{"compound": "cubic Al₄Ru₃Ni", "space_group": "No. 229", "system": "Pt_Ni, 1 out of 4", "method": "LDA", "remark": "doubtful", "DOS within ~0.4 eV of E_F [states/eV per atom]": 0.518}
{"compound": "1T-PtSe2", "space_group": "P-3m1", "system": "under +1.6% of biaxial strain in the (0001) plane", "method": "rSCAN", "DOS within ~0.4 eV of E_F [states/eV per atom]": 0.223}